DFT results

When a Ga atom (bonded to 4 O; 3.46 Å from the defect) at an O vacancy (charge 0; the missing O was bonded to 1 In, 1 Ga and 1 Zn; nearest metals In at 1.4 Å, Zn at 1.9 Å, Zn at 2.7 Å, Ga at 3.1 Å and In at 3.4 Å) in amorphous InGaZnO_x (In/Ga/Zn molar ratio 4/2/3) is calculated with HSE06 on r²SCAN geometries (remark: such values missed their lab check; a learned potential made the glass), the quadrupole interaction constant C_Q of the ⁷¹Ga nucleus is 16.2 MHz.
When HfWSi in Pnma (r2SCAN structure, axes b < a < c) is calculated with HSE06 + Boltzmann transport with a constant mean free path (remark: the same calculation in r2SCAN missed its lab check), the Hall carrier concentration n$_{H}$ at 295 K (from the magnitude of the mean R$_{H}$) is 6.97 ×10²² cm⁻³ and the Hall mobility at 295 K divided by the mean free path in nm is 0.401 cm²/(V s).
When an O atom (bonded to 1 Ga and 3 Zn; 3.64 Å from the defect) at an O vacancy (charge 0; the missing O was bonded to 1 In, 1 Ga and 1 Zn; nearest metals Zn at 1.5 Å, Ga at 1.7 Å, In at 2.1 Å, Ga at 2.9 Å and Zn at 3.5 Å) in amorphous In-Ga-Zn oxide (In:Ga:Zn = 2:1:1) is calculated with DFT-r2SCAN (remark: not checked against measurements; a learned potential made the glass; with the core hole its sign may differ), the initial-state O 1s core-level shift (CLS) from the mean O binding energy in the defect-free film is 0.43 eV and the ΔE$_{B}$(O 1s, initial state) with respect to the same site in the defect-free cell is -0.07 eV.
When the gas-phase dissociation Ru(PMe3) → Ru + PMe3 is calculated with B2GP-PLYP-D3(BJ)//ωB97X-D3(BJ) (remark: not checked against measurements; spin-contaminated; an atom's spin-orbit lowering may be too small), the bond dissociation energy at 0 K is 1.61 eV.
We ran transition-state theory on HSE06-D3(BJ)//r²SCAN+rVV10 on the reaction BuPO3H2 → PC4H10O3* + H* (BuPO3H2 = butylphosphonic acid) on AlN(0001) with θ(NH$_{2}$) = 0.75 and θ(NH$_{3}$) = 0.25 per top-layer Al atom (supercell area 1.00 nm², p$_{gas}$ = 10 Pa) (remark: r2SCAN+rVV10 missed its lab check on sticking probabilities; no saddle was found; the polar slab has an unscreened field) and found that its log10 of the forward rate per site in s⁻¹ at 250 °C, ignoring the reverse reaction is 4.3.
We ran HSE06 on r²SCAN geometries on an O atom (bonded to 1 Ga and 2 Zn; 1.76 Å from the defect) at interstitial H (charge +1; as a hydroxyl; nearest metals Zn at 2.3 Å, Zn at 2.4 Å, Zn at 2.5 Å, Zn at 2.7 Å and Zn at 3.0 Å) in gallium zinc oxide (amorphous, 1 Ga per 5 Zn) (remark: such values missed their lab check; a learned potential made the glass) and found that its C_Q(¹⁷O) is -4.11 MHz.
We ran DFT-HSE06 on Cl on O's site in amorphous Ga-Zn oxide (Ga:Zn = 2:1) (at an O site originally bonded to Ga at 1.84 Å, Ga at 1.88 Å, Zn at 1.96 Å) (remark: a learned potential made the glass; not checked against measurements; one site in one model) and found that its energy of the oxygen vacancy filling reaction with half a molecule of Cl$_{2}$ (defect charge 0 unfilled and +1 filled, Fermi level at the conduction band minimum, negative if favoured) is -1.46 eV and its energy of the oxygen vacancy filling reaction with half a molecule of Cl$_{2}$ (defect charge +2 unfilled and +1 filled, Fermi level at the conduction band minimum, negative if favoured) is -2.63 eV.
When a Ga atom (bonded to 4 O; to 5 O without the defect; 3.69 Å from the defect) at an O vacancy (charge +2; the missing O was bonded to 3 Ga; nearest metals Ga at 2.4 Å, Ga at 2.4 Å, Ga at 3.0 Å, Ga at 3.2 Å and Ga at 3.5 Å) in amorphous Ga$_{2}$O$_{3}$ (a-Ga$_{2}$O$_{3}$) is calculated with DFT-r2SCAN (remark: not checked against measurements; a learned potential made the glass; includes a lasting rearrangement of the glass; without the cell's charged background, about 0.2 eV higher per unit of positive charge; with the core hole its sign may differ), the initial-state Ga 1s core-level shift (CLS) from the mean Ga binding energy in the defect-free film is 0.17 eV and the ΔE$_{B}$(Ga 1s, initial state) with respect to the same site in the defect-free cell is 0.08 eV.